First-principles data

We ran DFT-HSE06 on Ga6Al9As2P10Sb3 (C2, #5) (closely spaced impurity pair) and found that its theoretical widest gap near the Fermi level is 1.474 eV and its theoretical gap between filled and empty levels is 1.474 eV.
When β-USi2 (P6/mmm, #191) is calculated with DFT-HSE06 (remark: doubtful: the cells may be in different spin or electronic states, so their differences needn't come from the stated change), the net moment is 0.8 μB per atom.
We ran DFT-HSE06 on the (1 1 0) surface plane of GaAlAsSb (Pmc21, #26) (d_slab = 14.4 Å) and found that its theoretical band gap is 1.5 eV.
When the (110) surface of TaNbW2 (Fm-3m) (6.8 Å film) is calculated with HISS (remark: doubtful: it includes the strain energy of another functional's geometry), the surface energy is 3.4 J/m².